First-principles data

Pb3Ga4Al6GeO20 (space group C2/m)
functional: r2SCAN
formation energy per atom: -2.5 eV atom⁻¹

HfPdZr2 (space group P4/nmm, no. 129)
functional: r2SCAN
formation energy per atom: -0.4 eV atom⁻¹